Calculations on nickel replacing tellurium in BaGeTeO₆ [P6̄c2, hexagonal] with HSE06 (remark: further charges may be stable) yield a (+/0) thermodynamic transition level above the valence band edge of 0.85 eV, a (+/0) thermodynamic transition level below the conduction band edge of 4.10 eV, a (0/−) thermodynamic transition level above the valence band edge of 1.39 eV, a (0/−) thermodynamic transition level below the conduction band edge of 3.56 eV, a (−/2−) thermodynamic transition level above the valence band edge of 2.12 eV and a (−/2−) thermodynamic transition level below the conduction band edge of 2.82 eV.

With HSE06, we obtain for Ti on Mg's site next to a vacancy of O in MgO [Fm-3m] (remark: Ti_Mg–v_O(+4) may not be converged) a (4+/3+) thermodynamic transition level above the valence band edge of 1.58 eV and a (4+/3+) thermodynamic transition level below the conduction band edge of 4.96 eV.

Calculations on silicon on the zinc site in Zn₂Si₂SbAs₃ [C2, monoclinic] with r2SCAN with HSE06 band edges (remark: further charges may be stable) yield a (2+/+) thermodynamic transition level above the valence band edge of 0.76 eV, a (2+/+) thermodynamic transition level below the conduction band edge of 0.62 eV, a (+/0) thermodynamic transition level above the valence band edge of 0.98 eV and a (+/0) thermodynamic transition level below the conduction band edge of 0.40 eV.

Calculations on the oxygen interstitial complexed with the oxygen interstitial in β-Si₃N₄ with PBE0 (remark: O_i–O_i(-4) may not be converged; O_i–O_i can rearrange into a lower defect) yield a (2−/4−) thermodynamic transition level above the valence band edge of 4.37 eV.

Calculations on the iodine vacancy in Ba₃S₄I₂ [C2/c, monoclinic] with HSE06 yield a (+/−) thermodynamic transition level above the valence band edge of 1.35 eV and a (+/−) thermodynamic transition level below the conduction band edge of 1.91 eV.

With r2SCAN, we obtain for Cl on C's site next to interstitial F in 4H-SiC [P63mc] a (2+/+) thermodynamic transition level above the valence band edge of 1.75 eV, a (+/0) thermodynamic transition level above the valence band edge of 2.08 eV and a (0/−) thermodynamic transition level above the valence band edge of 2.48 eV.

Calculations on S vacancy in Ag2CdSnS4 [Pc] (site 2a at 0.37 0.15 1.0) with HSE06 (remark: further charges may be stable) yield a (2+/0) thermodynamic transition level above the valence band edge of 0.27 eV and a (2+/0) thermodynamic transition level below the conduction band edge of 1.32 eV.

With HSE06, we obtain for a native silicon interstitial in hexagonal diamond Si (remark: further charges may be stable) a (2+/0) thermodynamic transition level above the valence band edge of 0.29 eV and a (2+/0) thermodynamic transition level below the conduction band edge of 0.69 eV.

Calculations on the lead vacancy in rock salt PbTe [Fm3̄m, cubic] with r2SCAN+rVV10 with HSE06 band edges (remark: further charges may be stable) yield a (2+/2−) thermodynamic transition level above the valence band edge of 0.08 eV and a (2+/2−) thermodynamic transition level below the conduction band edge of 1.07 eV.

With DD-RSH-CAM, we obtain for S on P's site in AlSiP3 [Pnma] (site 4c at 0.11 0.25 0.09) a (+/0) thermodynamic transition level above the valence band edge of 0.77 eV and a (+/0) thermodynamic transition level below the conduction band edge of 0.01 eV.

Calculations on the sulfur vacancy in 1T-SnSeS with r2SCAN+rVV10 with HSE06 band edges (remark: further charges may be stable) yield a (2+/+) thermodynamic transition level above the valence band edge of 0.82 eV, a (2+/+) thermodynamic transition level below the conduction band edge of 0.80 eV, a (+/0) thermodynamic transition level above the valence band edge of 0.87 eV and a (+/0) thermodynamic transition level below the conduction band edge of 0.76 eV.

Calculations on F on O's site in α-V2O5 [Pmmn] (site 4e at 0.25 0.1 0.49) with HSE06 yield a (+/0) thermodynamic transition level above the valence band edge of 2.44 eV and a (+/0) thermodynamic transition level below the conduction band edge of 0.82 eV.